r2SCAN, harmonic run on Zr2Te (space group Pnma), element: Te finished: one-dimensional root-mean-square displacement of tellurium at 298 K from r2SCAN = 0.071 Å